First-principles data

HSE06 run on hexagonal LiGeBO3 (space group No. 173) finished: volume per atom = 15 Å^3/atom
r2SCAN run on orthorhombic GeS2 (space group No. 26) finished: ε_elec from r2SCAN = 5.31